{"compound": "silicon carbide", "space_group": "F-43m, No. 216", "system": "Sc on Si's site at the C core of the 90° Shockley partial, Burgers vector 1/6⟨112⟩, line along ⟨110⟩, glide plane (111), core structure: glide set, with the double-period reconstruction, one defect per 12.3 Å of line", "method": "HSE06 on r2SCAN geometries", "remark": "not checked against measurements", "thermodynamically stable defect charge state at the core, midgap Fermi level [e]": 0.00, "stable q (bulk site, EF − EV = Eg/2) [e]": -1, "ε(0/-1) − E_VBM,bulk at the core [eV]": 1.22, "bulk defect level (0/-1) above Ev [eV]": 0.57}